DFT results

bare Si(100) p(2×2) surface with tilted dimers, surface Si atom (bonded to 3 Si, and to Ti of the adsorbate; 0.2 Å below the adsorbate-free surface's top heavy atom) beside the adsorbed product of the step Ti(NMe2)4 → Ti(NMe2)3* + NMe2*, coverage 0.85 per nm²
functional: r2SCAN+rVV10
remark: the product may have lower forms
shortest bond length Si-Si: 2.37 Å
longest bond length Si-Si: 2.40 Å
bond length Si-Ti (to the adsorbate): 2.57 Å